DFT results

When Nb3PN in Cmcm is calculated with r2SCAN, the width of hyperbolic range is 0.00 eV and the mean interband ε2 from 800 to 2500 nm is 63.

We ran r2SCAN on GdNi2As2 in I4/mmm and found that its width of hyperbolic range is 0.00 eV and its mean interband ε2 from 800 to 2500 nm is 34.

When Al4CuPdSc2 in Amm2 is calculated with r2SCAN, the width of hyperbolic range is 0.00 eV and the mean interband ε2 from 800 to 2500 nm is 34.

We ran r2SCAN on AlNi7Ca2P3 in I-4m2 and found that its width of hyperbolic range is 0.20 eV and its mean interband ε2 from 800 to 2500 nm is 33.

We ran r2SCAN on Mo3Nb4Ta4 in C2/m and found that its width of hyperbolic range is 0.00 eV and its mean interband ε2 from 800 to 2500 nm is 35.

When MnLaC2 in Amm2 is calculated with r2SCAN, the width of hyperbolic range is 0.10 eV and the mean interband ε2 from 800 to 2500 nm is 6.4.

We ran r2SCAN on Au3AgMg5 in P63/mcm and found that its width of hyperbolic range is 0.00 eV and its mean interband ε2 from 800 to 2500 nm is 53.

We ran r2SCAN on InPd9Ti2 in P4/mmm and found that its width of hyperbolic range is 0.00 eV and its mean interband ε2 from 800 to 2500 nm is 35.

We ran r2SCAN on Zn15Cu2Sc2 in R-3m and found that its width of hyperbolic range is 0.00 eV and its mean interband ε2 from 800 to 2500 nm is 47.

We ran r2SCAN on CuHfSc2 in P4/mmm and found that its width of hyperbolic range is 0.00 eV and its mean interband ε2 from 800 to 2500 nm is 36.

When Zn2IrLa2 in C2/m is calculated with r2SCAN, the width of hyperbolic range is 0.00 eV and the mean interband ε2 from 800 to 2500 nm is 37.

We ran r2SCAN on Zn2PdCaGe in Imm2 and found that its width of hyperbolic range is 0.00 eV and its mean interband ε2 from 800 to 2500 nm is 25.

We ran r2SCAN on PtMg5 in Cmcm and found that its width of hyperbolic range is 0.00 eV and its mean interband ε2 from 800 to 2500 nm is 55.

We ran r2SCAN on Zn2AuY6 in Immm and found that its width of hyperbolic range is 0.00 eV and its mean interband ε2 from 800 to 2500 nm is 37.

When Ru2Mo in C2/m is calculated with r2SCAN, the width of hyperbolic range is 0.00 eV and the mean interband ε2 from 800 to 2500 nm is 75.

We ran r2SCAN on Ag4Mg8Ca in I4/mmm and found that its width of hyperbolic range is 0.00 eV and its mean interband ε2 from 800 to 2500 nm is 46.

We ran r2SCAN on Al3Zn4AuLa2 in P-4m2 and found that its width of hyperbolic range is 0.00 eV and its mean interband ε2 from 800 to 2500 nm is 31.

When SrMgZnIn2 in I4mm is calculated with r2SCAN, the width of hyperbolic range is 0.00 eV and the mean interband ε2 from 800 to 2500 nm is 25.

When Hf2Co3Si in P63/mmc is calculated with r2SCAN, the width of hyperbolic range is 0.00 eV and the mean interband ε2 from 800 to 2500 nm is 44.

When BiCaO3 in Pnma is calculated with r2SCAN, the width of hyperbolic range is 0.82 eV and the mean interband ε2 from 800 to 2500 nm is 5.3.

We ran r2SCAN on Mo3WTa4 in Pmmm and found that its width of hyperbolic range is 0.00 eV and its mean interband ε2 from 800 to 2500 nm is 29.

We ran r2SCAN on Ba2Pt3AgGe4 in P-4m2 and found that its width of hyperbolic range is 0.00 eV and its mean interband ε2 from 800 to 2500 nm is 34.

We ran r2SCAN on AlW5V6 in Cmmm and found that its width of hyperbolic range is 0.00 eV and its mean interband ε2 from 800 to 2500 nm is 65.

When Sn2Pd2Mg2Ca in R-3m is calculated with r2SCAN, the width of hyperbolic range is 0.00 eV and the mean interband ε2 from 800 to 2500 nm is 32.